When V on In's site in wurtzite InN in P63mc (charge +2) is calculated with HSE06 (remark: from a small supercell, whose images affect the defect strongly), the V self-force constant along the softest principal axis is 29.9 eV/Å², the V self-force constant in the principal direction of intermediate stiffness is 30.0 eV/Å² and the largest eigenvalue of the on-site force-constant matrix of V is 30.0 eV/Å².